First-principles data

Task: estimate the rev-vdW-DF2 result for TiF4(ad) + Al(N(CH3)2)3(ad) → TiF3(ad) + Al(N(CH3)2)3F(ad) on Al3Ti(110) (Al-terminated) (remark: this method missed its lab check; only an estimate, as no saddle converged).
Answer: barrier height from the separately adsorbed reactants 1.37 eV

Task: estimate the r2SCAN-D4//ωB97X-D3(BJ) result for the gas-phase dissociative electron attachment e⁻ + AsHPh → AsH + Ph⁻ (remark: not checked against measurements).
Answer: thermochemical threshold Eth(0 K) 2.11 eV

Q: What does PBEsol (partly with r2SCAN force constants) + T-matrix and Boltzmann transport give for interstitial Mg in zinc-blende GeSi (space group F-43m) (ordered model, charge +2, no free-carrier scattering, 1e20 defects/cm³) (remark: the same calculation in r2SCAN missed its lab check on dopants that give free carriers; the real, disordered material conducts heat much less well)?
A: The κL at 200 K is 110 W m⁻¹ K⁻¹, the κL at 400 K is 56.7 W m⁻¹ K⁻¹ and the κL at 600 K is 38.3 W m⁻¹ K⁻¹.

Q: What does HSE06 give for oxygen vacancy near the a-HfO2/a-InGa3Zn2O8 interface (site in the amorphous InGa3Zn2O8 film, 2.6 Å off interface 2, bonds to 1 gallium, 1 indium and 1 zinc) (remark: one site in one model; one charge is only metastable; the glass itself may hold the carrier; not converged with the cell's size; a lower structure may be missing; this method missed its lab check; includes rebonding)?
A: The vertical trap level ET − EV(a-InGa3Zn2O8) for charge +1 → +2 is 1.87 eV, the E_rel (q: +1 → +2, after the vertical transition) is 1.72 eV and the configuration coordinate displacement ΔQ for the +2/+1 transition is 17.7 amu^½ Å.

Task: estimate the r2SCAN result for a pair of substitutional silicon (replacing aluminum) and interstitial nitrogen atoms in Al (space group Fm-3m) (supercell: 108 sites, separation: 1.78 Å, shared host neighbors: none, Al neighbors of N: 3) (remark: not checked against measurements).
Answer: Eb (positive if bound) -0.070 eV

Task: estimate the r2SCAN+rVV10 result for the reaction Mo(CO)5* + H2 → Mo(CO)5(H2) (which leaves the surface) on amorphous SiO2 with 4.1 OH per nm², carrying the product of Mo(CO)6 → Mo(CO)5* + CO (1.45 nm² cell) (remark: one patch of a glass that a learned potential made; the slab has a lower form).
Answer: dTS(Mo–H) of the bond formed in the reaction 2.65 Å, Mo–O separation at the saddle point for the bond that breaks 3.05 Å, lower bound on the imaginary frequency of the transition state 181 1/cm and zero-point energy correction to the transition-state energy relative to the separated reactants 0.07 eV

Q: What does rev-vdW-DF2//r2SCAN+rVV10 give for the etch step (*N)2(*NH)ZrF + HF(g) + H2O(g) → (*N)2ZrF2···*NH2 + H2O(g) (HF adding across the Zr-N back bond (to *NH), with H2O as the proton's relay; Zr in place of the reacting Si atom; the site also has a dative bond to *NH) on (0001)-oriented β-Si3N4 covered by NH2 and NH species at respective areal densities of 6.0 and 6.0 per nm² (supercell cross-section 1.50 nm²) (remark: r2SCAN+rVV10 missed its lab check on barriers)?
A: The forward barrier from the adsorbed state is 0.39 eV, the transition-state energy relative to the separated reactants is -0.80 eV and the transition-state energy relative to the adsorbed products is 1.04 eV.

Task: estimate the HSE06 result for a silicon dangling bond with two O back-bonds and one Si back-bond near the SiO2/Si(001) interface (model no. 2) (within non-crystalline SiO2, 0.9 Å from interface no. 1) (remark: one site in one model; one charge is only metastable; a nearby site is lower; a lower state of another sort isn't counted; this method missed its lab check).
Answer: trap energy ET − EV for the 0/-1 transition, referenced to the Si valence band 1.31 eV